Computed values

MoSi<sub>16</sub>Ta<sub>7</sub> (space group P222), (001) surface by r²SCAN → surface energy γ 2.23 J m-2
PbCu2O4 (space group I41/a), (213) surface by r2SCAN+U → surface energy γ 1.14 J m-2
ScAlO<sub>3</sub> (scandium orthoaluminate) (space group C2/m), (100) surface by r²SCAN → surface energy γ 0.69 J m-2
BiPt<sub>2</sub> (space group P6<sub>3</sub>/mmc), (10-10) surface by r2SCAN+rVV10 → surface energy γ 0.48 J m-2
FeNiP (space group Pnma), (111) surface by r²SCAN → surface energy γ 1.66 J m-2
Ba<sub>2</sub>LiTe<sub>3</sub>Tl (space group Cmce), (001) surface by r2SCAN+rVV10 → surface energy γ 0.34 J m-2
w-BN (space group P63mc), (11-20) surface by r2SCAN+rVV10 → surface energy γ 2.72 J m-2
Ca<sub>3</sub>OZn (space group Pm-3m), (210) surface by PBEsol → surface energy γ 0.82 J m-2
Au<sub>3</sub>CaCuSi<sub>4</sub>Y<sub>3</sub> (space group C2/m), (111) surface by r²SCAN → surface energy γ 1.21 J m-2
CuITeZn (space group R3m), (11-26) surface by r2SCAN+rVV10 (remark: perhaps lowered by a distortion) → surface energy γ 0.41 J m-2
AlCaCu<sub>4</sub> (space group Cmmm), (010) surface by r²SCAN → surface energy γ 1.28 J m-2
InO<sub>4</sub>Pa (space group P2/c), (111) surface by r²SCAN → surface energy γ 0.99 J m-2